rev-vdW-DF2 run on hydroxylated (101) face of α-cristobalite SiO₂ with 4.9 OH nm⁻² present as single silanols, band of the O-H stretch of hydrogen-bonded OH bonded to Si (the higher in wavenumber of 2 such; one mode per cell) at the reacting site after the step Hf-O-H* + InMe3 → Hf-O-InMe2* + CH4 (earlier: HfCl4 binds at O-H and loses Cl as HCl, then H2O replaces the grafted group's Cl with OH, releasing HCl (three times)), 1.6 nm² surface cell (remark: such values missed their lab check in r2SCAN+rVV10; the product may have lower forms) finished: harmonic normal-mode frequency = 3282 1/cm
r²SCAN with HSE06 band edges run on tetragonal BaO₃Ti (P4mm, no. 99), substitutional Ir on the Ti site, under the most favourable growth conditions for the dopant, Δμ_Ir = 0 eV and Δμ_Ti = -7.76 eV relative to the elemental phases (remark: the perfect host is probably unstable at 0 K; not checked against measurements) finished: ΔEf(q = +3) with the Fermi energy at the VBM = -3.79 eV, ΔEf(q = +2) with the Fermi energy at the VBM = -3.15 eV, ΔEf(q = +1) with the Fermi energy at the VBM = -1.62 eV, ΔEf(q = 0) with the Fermi energy at the VBM = 0.09 eV, ΔEf(q = -1) with the Fermi energy at the VBM = 1.86 eV, defect formation energy with EF halfway between the VBM and CBM = 0.03 eV
B3LYP-D4/C-PCM run on first intermediate, Al-N oxidation of Al(OH)₂(H₂O)-NH₂ (AlN cluster) by Br₂, aq., 3 further explicit waters, etchant at 1 mol/L, multistep oxidation; at this point: with the bond whole and no new group other than water on the metal finished: Al(central)–N(leaving) bond length = 1.958 Å
r²SCAN+rVV10 run on Mg_6 cluster on a 1T-PtSe₂ monolayer, most stable flat-lying geometry (remark: the flat form isn't level) finished: r_min(Mg-Mg) within the cluster = 2.82 Å, shortest bond length to surface Se = 2.54 Å, net spin magnetisation of the cluster by Hirshfeld partitioning = 0.0 Bohr magnetons, energy to detach the cluster from the support with its shape held frozen (positive if bound) = 5.88 eV